Calculated properties

Formula; Space group; Method; Maximum atom-resolved spin moment [μ_B]
BaCo2F6; P-31m; r²SCAN; 2.700